Compound, Symmetry, Case, Method, Remark, Formation energy [eV per atom]
NbNO2F6, C2/m, -, rev-vdW-DF2, -, -2.18
NbPt2, Fd-3m, -, vdW-DF, -, -0.25
ordered Cd0.6Hg0.4Se, Imm2, -, WC, doubtful: it includes the strain energy of another functional's geometry, -0.42
Al2P4N3As3, Amm2, -, PET-OMAD-S (machine-learned potential), doubtful: it includes the strain energy of another functional's geometry, 0.08
MnCu4Sn, R3m, -, BEEF-vdW, doubtful: it includes the strain energy of another functional's geometry, 0.06
Fe2S3N, C2/m, C2/m order with 50% unlike pairs, r2SCAN+rVV10, -, -0.26
KBa2O6Br, R-3, -, revTPSS, doubtful: it includes the strain energy of another functional's geometry, -1.37
Na2Ga2S3Se, R3m, -, LDA, doubtful: it includes the strain energy of another functional's geometry, -0.31
Mo3Se4, R-3m, -, rVV10, not the ground state, 0.17
Zr2Nb2CN3, Imm2, -, PBEsol, -, -1.08
NbRu3, P6_3/mmc, -, r2SCAN, -, -0.14
V2MoGe2, P4/mbm, -, AM05, -, -0.22